revPBE+SOC run on WC-type NbN (P-6m2), +1.5% biaxial strain in the (11-20) plane finished: electronic DOS in a window of about ±0.2 eV centered on the Fermi energy = 0.099 states/eV per atom
r²SCAN+rVV10+SOC run on NbTa₂P₃ (No. 38) finished: electronic DOS in a window of about ±0.2 eV centered on the Fermi energy = 0.151 states/eV per atom